RPBE on rescaled r2SCAN geometries run on WC in P-6m2, Br trapped at a vacancy of C, Br next to 6 W and 8 C, including the vacancy's formation, Br taken from HBr with release of H2, removed C referred to the pure element (remark: not checked against measurements) finished: solution energy (without zero-point energy) = 6.68 eV, solution energy (with zero-point energy from r2SCAN) = 6.71 eV
r2SCAN molecular dynamics run on bare MgO(100), one impact of a neutral 25 eV Ar atom, incident along the normal, aimed at a point 0.1 Å from the middle of the widest gap between the top atoms, on a line that passes 1.40 Å from O at the top and 1.45 Å from Mg at the top, slab at 0 K, depths below the host's highest atom, negative above it (remark: the total energy wasn't well conserved; one trajectory, not a mean) finished: kinetic energy of the slab (at 217.7 fs) = 4.79 eV
CCSD(T) with measured sublimation enthalpies run on reaction Cu(P(CH3)3)(acac)(g) + 7/2 O3(g) → Cu(s) + CH3C(O)CHCO(g) + P(CH3)3(g) + CO2(g) + 7/2 O2(g) + 3/2 H2O(g), acac: acetylacetonate finished: reaction enthalpy at 298 K = -11.51 eV
r2SCAN with half a core hole run on a-In-Ga-O (cation ratio In:Ga = 2:1), O atom (neighbours Ga at 1.82 Å (which has 4 O), In at 2.06 Å (6 O), In at 2.06 Å (6 O)), defect-free, quenched sample 7, 1 eV broadening, energy scale calibrated to ZnO's measured peak (remark: such values missed their lab check; a learned potential made the glass) finished: onset of the O K-edge absorption (where the cross-section reaches 0.25 Mb) = 531.56 eV, centroid of the O K-edge absorption (over 528 to 548 eV) = 539.46 eV, peak energy of the O K-edge absorption (1st of 4 peaks) = 533.8 eV, peak energy of the O K-edge absorption (2nd of 4 peaks) = 537.2 eV, peak energy of the O K-edge absorption (3rd of 4 peaks) = 541.7 eV, peak energy of the O K-edge absorption (4th of 4 peaks) = 546.8 eV
HSE06 run on quartz (silica) in P3₂21, P_Si–Mg_Si complex, net spin 1 μB at charge 0 and 0 μB at charge -1 (remark: such values missed their lab check) finished: emission width at 0 K (electron capture at charge 0) = 0.67 eV, emission width at 0 K (hole capture at charge -1) = 0.52 eV
r²SCAN run on a-In-Zn-O (cation ratio In:Zn = 5:1), O atom (bonded to 3 In; to 4 In without the defect; 3.87 Å from the defect) at interstitial H (charge +1; as a hydroxyl; nearest metals Zn at 2.4 Å, In at 2.7 Å, In at 2.8 Å, In at 3.0 Å and In at 3.5 Å) (remark: not checked against measurements; a learned potential made the glass; without the cell's charged background, about 0.2 eV higher per unit of positive charge; with the core hole its sign may differ) finished: initial-state O 1s binding-energy shift (relative to its element's mean in the defect-free film) = -0.42 eV, initial-state O 1s binding-energy shift (relative to the same atom without the defect) = -0.12 eV
r2SCAN+rVV10//rev-vdW-DF2 run on SiH3N(CH3)2 adsorbed on Ni/Si-terminated NiSi(111) precovered with 3.5 N(CH3)2 per nm², 1.16 nm² cell (remark: the same calculation in rev-vdW-DF2 missed its lab check on clean surfaces; an adsorbed state may be short-lived) finished: adsorption energy (negative if bound) = -0.41 eV
harmonic transition-state theory on optB88-vdW//rev-vdW-DF2 run on *Al(CH₃)₂Cl decomposition to *Al(CH₃)Cl + *CH₃ over the Al-terminated (110) facet of Al₃Ta already covered by 15.1 F adatoms per nm², 1.4 nm² cell (remark: the same calculation in rev-vdW-DF2 missed its lab check on clean surfaces' barriers; the surface itself rearranges; the layer rearranges into a lower form than its reference; the layer has a lower arrangement that the search missed; the saddle has no imaginary mode on a rigid slab; counts from the reactant's rearranged layer; the search may have missed a lower arrangement of the layer; may include a further rebuilding of the surface; may be too fast, as any rise to the separated fragments isn't counted) finished: log10 of the forward rate constant in s⁻¹ (200 °C) = -10.6, log10 of the forward rate constant in s⁻¹ (300 °C) = -6.8, log10 of the forward rate constant in s⁻¹ (400 °C) = -4.1
binary-encounter-Bethe (BEB) theory on G0W0 levels//ωB97X-D3(BJ) run on gaseous Si(CF3)3, name: tris(trifluoromethyl)silicon (remark: not checked against measurements) finished: electron energy at the peak of the ionization cross section = 113 eV
r2SCAN+rVV10 run on shorted metal-ferroelectric-metal structure of Pca2_1 ZrO₂(001) with Mo(110) as top and bottom electrodes, 10 cation planes thick, bcc Mo strained to fit the film, abrupt single-domain model, polarization counted from cubic fluorite (remark: not checked against measurements) finished: out-of-plane electric field in the film (negative if it opposes the polarization) = -0.1 MV/cm
LAK on r2SCAN geometries run on a-In-Zn-O (cation ratio In:Zn = 1:3), O atom (bonded to 3 In and 1 Zn; 2.89 Å from the defect) at an O vacancy (charge +2; the missing O was bonded to 2 In and 2 Zn; nearest metals Zn at 2.3 Å, Zn at 2.4 Å, In at 2.5 Å, In at 2.6 Å and Zn at 2.9 Å) (remark: such values missed their lab check; a learned potential made the glass) finished: quadrupole coupling C_Q of ¹⁷O = 2.99 MHz
r²SCAN run on polar orthorhombic (Pca21) HfO2 with Sc on 6.25% of the cation sites and compensating vacancies on 1.56% of the O sites, (001) film at -1% biaxial strain, one quasi-random Hf30Sc2O63 cell, lowest unconstrained path found for polarization reversal in 32 formula units (remark: not checked against measurements; the path passes a structure below both polar states) finished: switching barrier = 31.1 meV per formula unit